First-principles data

| crystal | symmetry | system | functional | total magnetic moment per atom [μB/atom] |
|---|---|---|---|---|
| Ti4CuAg5 | Amm2 | - | HISS | 0.5 |
| MnV2S6 | C2/m | sheet, 1 layer | r²SCAN+D3(BJ) | 0.5 |
| cubic Cs2UBr6 (dicesium uranium hexabromide) | Fm-3m, no. 225 | - | PBEsol+U+SOC | 0.2 |
| SrFeB | P4/nmm | (100) surface, 7.4 Å film | GGA-PBEsol | 0.2 |